{"formula": "tetragonal MgSb2", "sg": "I4122, #98", "case": "temperature: 300", "xc": "Boltzmann equation in r2SCAN+rVV10", "orientation-averaged phonon thermal conductivity at 300 K from r²SCAN Boltzmann transport calculations [W/m·K]": 3.47, "worst-direction phonon thermal conductivity kph at 300 K (Boltzmann transport, r2SCAN) [W/m·K]": 3.08, "max-to-min anisotropy ratio of the phonon thermal conductivity at 300 K from r²SCAN BTE calculations": 1.37, "average phonon linewidth-to-frequency ratio at 300 K from the Boltzmann transport equation with r2SCAN [%]": 1.11, "fraction of the phonon thermal conductivity carried by interband tunneling at 300 K (r2SCAN BTE) [%]": 1.46}
{"formula": "ZnBe4Se5", "sg": "R3m", "case": "temperature: 300, grain: 20", "xc": "Boltzmann equation in r2SCAN", "orientation-averaged phonon thermal conductivity at 300 K from r²SCAN Boltzmann transport calculations [W/m·K]": 29.18, "worst-direction phonon thermal conductivity kph at 300 K (Boltzmann transport, r2SCAN) [W/m·K]": 16.17, "max-to-min anisotropy ratio of the phonon thermal conductivity at 300 K from r²SCAN BTE calculations": 2.21, "average phonon linewidth-to-frequency ratio at 300 K from the Boltzmann transport equation with r2SCAN [%]": 0.43, "fraction of the phonon thermal conductivity carried by interband tunneling at 300 K (r2SCAN BTE) [%]": 0.39, "average lattice thermal conductivity at 300 K for a grain size of 20 nm (r2SCAN) [W/m·K]": 6.2}
{"formula": "orthorhombic MgPt3O6", "sg": "Cmmm, #65", "case": "temperature: 300", "xc": "Boltzmann equation in r2SCAN", "orientation-averaged phonon thermal conductivity at 300 K from r²SCAN Boltzmann transport calculations [W/m·K]": 31.08, "worst-direction phonon thermal conductivity kph at 300 K (Boltzmann transport, r2SCAN) [W/m·K]": 23.05, "max-to-min anisotropy ratio of the phonon thermal conductivity at 300 K from r²SCAN BTE calculations": 1.72, "average phonon linewidth-to-frequency ratio at 300 K from the Boltzmann transport equation with r2SCAN [%]": 0.94, "fraction of the phonon thermal conductivity carried by interband tunneling at 300 K (r2SCAN BTE) [%]": 0.59}
{"formula": "rhombohedral HfAl4C4", "sg": "R-3m, #166", "case": "temperature: 300", "xc": "Boltzmann equation in r2SCAN", "orientation-averaged phonon thermal conductivity at 300 K from r²SCAN Boltzmann transport calculations [W/m·K]": 19.51, "κ_lat along the lowest-conductivity axis (T = 300 K, r²SCAN) [W/m·K]": 8.56, "κL,max/κL,min (r2SCAN, 300 K)": 2.9, "mean phonon Γ/ω (r2SCAN, 300 K) [%]": 1.0, "fraction of the phonon thermal conductivity carried by interband tunneling at 300 K (r2SCAN BTE) [%]": 1.46}
{"formula": "tetragonal Ag2ZnGeTe4", "sg": "I-4, #82", "case": "temperature: 300", "xc": "Boltzmann equation in r2SCAN", "orientation-averaged phonon thermal conductivity at 300 K from r²SCAN Boltzmann transport calculations [W/m·K]": 1.47, "worst-direction phonon thermal conductivity kph at 300 K (Boltzmann transport, r2SCAN) [W/m·K]": 1.47, "max-to-min anisotropy ratio of the phonon thermal conductivity at 300 K from r²SCAN BTE calculations": 1.00, "average phonon linewidth-to-frequency ratio at 300 K from the Boltzmann transport equation with r2SCAN [%]": 3.78, "fraction of the phonon thermal conductivity carried by interband tunneling at 300 K (r2SCAN BTE) [%]": 5.68}
{"formula": "tetragonal NaMgSb", "sg": "P4/nmm, #129", "case": "temperature: 300", "xc": "Boltzmann equation in r2SCAN+rVV10", "orientation-averaged phonon thermal conductivity at 300 K from r²SCAN Boltzmann transport calculations [W/m·K]": 2.77, "worst-direction phonon thermal conductivity kph at 300 K (Boltzmann transport, r2SCAN) [W/m·K]": 1.86, "max-to-min anisotropy ratio of the phonon thermal conductivity at 300 K from r²SCAN BTE calculations": 1.73, "average phonon linewidth-to-frequency ratio at 300 K from the Boltzmann transport equation with r2SCAN [%]": 3.13, "fraction of the phonon thermal conductivity carried by interband tunneling at 300 K (r2SCAN BTE) [%]": 3.26}
{"formula": "orthorhombic ordered Cd0.5Zn0.5As2", "sg": "F222, #22", "case": "temperature: 300", "xc": "Boltzmann equation in r2SCAN+rVV10", "orientation-averaged phonon thermal conductivity at 300 K from r²SCAN Boltzmann transport calculations [W/m·K]": 3.93, "worst-direction phonon thermal conductivity kph at 300 K (Boltzmann transport, r2SCAN) [W/m·K]": 3.31, "max-to-min anisotropy ratio of the phonon thermal conductivity at 300 K from r²SCAN BTE calculations": 1.48, "average phonon linewidth-to-frequency ratio at 300 K from the Boltzmann transport equation with r2SCAN [%]": 1.93, "fraction of the phonon thermal conductivity carried by interband tunneling at 300 K (r2SCAN BTE) [%]": 2.45}
{"formula": "rhombohedral ordered Ga0.5Al0.5BO3", "sg": "R-3, #148", "case": "temperature: 300, grain: 20", "xc": "Boltzmann equation in r2SCAN", "orientation-averaged phonon thermal conductivity at 300 K from r²SCAN Boltzmann transport calculations [W/m·K]": 20.72, "worst-direction phonon thermal conductivity kph at 300 K (Boltzmann transport, r2SCAN) [W/m·K]": 19.62, "max-to-min anisotropy ratio of the phonon thermal conductivity at 300 K from r²SCAN BTE calculations": 1.08, "average phonon linewidth-to-frequency ratio at 300 K from the Boltzmann transport equation with r2SCAN [%]": 0.82, "fraction of the phonon thermal conductivity carried by interband tunneling at 300 K (r2SCAN BTE) [%]": 1.69, "average lattice thermal conductivity at 300 K for a grain size of 20 nm (r2SCAN) [W/m·K]": 7.6}